Computed values

crystal, functional, interatomic distance from carbon to the hydrogen atom of the leaving ligand in the reactant [Å], Σ(Wiberg-Mayer bond orders) to the leaving ligand, relaxed stretching force constant of the bond being broken [N/m], total Bader charge of the departing ligand in the reactant complex [e], ΔE_elec for dissociation into unrelaxed fragments [kJ mol⁻¹]
gas-phase reaction CH2 → CH + H, PBE0-D3(BJ), 1.078, 0.95, 582, 0.09, 466
the gas-phase reaction CH3Br → CH2Br + H, PBE0-D3(BJ), 1.085, 0.94, 549, 0.05, 464
gas-phase reaction CH2Cl2 → CHCl2 + H, PBE0-D3(BJ), 1.085, 0.92, 549, 0.09, 437